First-principles data

Q: What does DFT (PBEsol) give for a (110)-oriented surface of cubic Co₃Al [Fm3̄m] (5.9-Å-thick slab)?
A: The surface energy is 2.39 J/m2.

Task: estimate the DFT (PBEsol) result for a (001)-oriented surface of trirutile NiTa₂O₆ (9.0-Å-thick slab).
Answer: surface energy 2.35 J/m2

Task: estimate the MACE-MPA-0 (machine-learned potential) result for a (100)-oriented surface of tetragonal CaTi₂Ir₂ [I4/mmm] (8.4-Å-thick slab).
Answer: surface energy 1.45 J/m2

Q: What does SevenNet-0 (machine-learned potential) give for a (100)-oriented surface of tetragonal MnFe₂Ni₃ [P4/nmm] (10.4-Å-thick slab)?
A: The surface energy is 1.73 J/m2.

Task: estimate the r2SCAN meta-GGA result for a (0001)-oriented surface of trigonal U₂N₃ [P3̄m1] (11.3-Å-thick slab) (remark: doubtful: it includes the strain energy of another functional's geometry).
Answer: surface energy 1.14 J/m2

Q: What does HSE06 hybrid DFT give for a (110)-oriented surface of tetragonal Ag₃CuAl₂ [P4mm] (8.6-Å-thick slab) (remark: doubtful: it includes the strain energy of another functional's geometry)?
A: The surface energy is 0.95 J/m2.

Q: What does DFT (PBEsol) give for a (110)-oriented surface of half-Heusler TiRhSb (6.4-Å-thick slab)?
A: The surface energy is 1.80 J/m2.

Q: What does PET-MAD-S 1.6 (machine-learned potential) give for a (0001)-oriented surface of trigonal CuZnAs [P3̄m1] (21.6-Å-thick slab)?
A: The surface energy is 0.62 J/m2.

Task: estimate the r2SCAN+SOC result for a (001)-oriented surface of orthorhombic TaV₅W₆ [Immm] (13.0-Å-thick slab) (remark: doubtful: it includes the strain energy of another functional's geometry).
Answer: surface energy 3.20 J/m2

Task: estimate the PET-OMat-S (machine-learned potential) result for a (110)-oriented surface of orthorhombic Ba₃Pb₅ [Cmcm] (14.0-Å-thick slab).
Answer: surface energy 0.33 J/m2

Q: What does HSE06 hybrid DFT give for a (001)-oriented surface of orthorhombic Pb₂CdTe₃ [Immm] (13.2-Å-thick slab) (remark: doubtful: it includes the strain energy of another functional's geometry)?
A: The surface energy is 0.25 J/m2.

Q: What does DFT (PBEsol) give for a (100)-oriented surface of tetragonal BaYBi [I4/mmm] (7.3-Å-thick slab)?
A: The surface energy is 0.69 J/m2.